With PET-OMat-S (machine-learned potential), we obtain for Nb3V2Ru3 (Amm2) a S-wave velocity of the polycrystalline material of 3.001 km s⁻¹ and an elastic-constant Debye temperature TD of 402.7 K.
Calculations on the (110) surface of Pb6S5Te (P2/m) (3.7 Å film) with DFT-LDA yield an electron affinity χ of 4.13 eV.
With PBEsol+D3(BJ), we obtain for the (001) facet of orthorhombic Ca6Mg5Al (Immm) (thickness t = 8.2 Å) a vacuum work function of 3.24 eV.
With DFT (PBEsol), we obtain for neutral In on the Ba site in rhombohedral Ba2Pd3In (R-3m) (24-atom simulation cell) a DOS near EF (about ±0.4 eV) of 0.484 states/eV per atom.
With HLE17, we obtain for a neutral Ru vacancy in RuGaF6 (R-3) (32-atom cell) a net spin magnetic moment per cell of 5.992 μB and a largest atomic spin magnetic moment of 1.620 μB.
Calculations on a neutral missing Nb atom (next to 12 Co, 1 Nb and 3 Ta) in trigonal TaNb2WCo8 (P3m1) (36-atom simulation cell) with HSE06 hybrid DFT yield a DOS near EF (about ±0.4 eV) of 0.538 states/eV per atom, a spin polarization P close to the Fermi level of -10.74 %, a net spin magnetic moment per cell of 49.26 μB and a largest atomic spin magnetic moment of 2.134 μB.
With HSE06 hybrid DFT, we obtain for the (100) facet of orthorhombic YNbN2 (Pnma) (thickness t = 5.6 Å) a calculated band gap of 0.27 eV.
Calculations on hexagonal SrNi2Mg3 (P6/mmm) with r2SCAN meta-GGA yield an elastic modulus C33 of 95.00 GPa, an elastic modulus C44 of 37.68 GPa, a Poisson's ratio (Voigt–Reuss–Hill average) of 0.261, an isotropic aggregate VP of 4.974 km s⁻¹, a S-wave velocity of the polycrystalline material of 2.829 km s⁻¹ and an elastic-constant Debye temperature TD of 341.7 K.